## SrAl2Te4 (No. 97), biaxial ε∥ = -2.25%, (001) plane
DFT-r2SCAN results
low-frequency dielectric constant: 11

## AuInTe2 (R3m)
r²SCAN-L results
electronic DOS in a window of about ±0.2 eV centered on the Fermi energy: 0.231 states/eV per atom
mean Fermi speed: 3.832 10⁵ m/s

## AuAgCl6 (No. 148), biaxial ε∥ = -1%, (0001) plane
r²SCAN+D3(BJ)-ATM results
cell volume per atom: 23 A^3/atom

## Al2CTe (No. 122)
MACE-MPA-0 (machine-learned potential) results
lowest zone-center optical phonon frequency (negative if imaginary): 86.46 1/cm